Calculated properties

crystal; symmetry; system; functional; energy relative to the unstrained cell [meV/atom]; shear stress [GPa]
CaAl₂As₂; #166; [11̄00]–[112̄0] shear strain: +1.8%; r2SCAN; 1.224; 0.933